DFT results

According to r²SCAN, TaNi3Pt4 [I4/mmm, tetragonal] has a shear modulus of 103 GPa and a Young's modulus of 270 GPa.
At the r²SCAN level, ZrPt5Si [P4/mmm, tetragonal] shows a shear modulus of 88 GPa and a Young's modulus of 235 GPa.
At the r²SCAN+rVV10 level, In2BiTe [P4/mmm] shows a shear modulus of 25 GPa and a Young's modulus of 64 GPa.
At the r²SCAN level, Li3TiV2O6 [C2/m] shows a shear modulus of 83 GPa and a Young's modulus of 206 GPa.